Formula, Symmetry, Functional, ΔH_f [eV per atom]
GeSi3O8, P-4, SevenNet-l3i5+D3(BJ) (machine-learned potential), -2.50